Calculated properties

1. InGaMgO4 [R3m, No. 160]: RPA@r2SCAN formation energy from the elements -2.3 eV/atom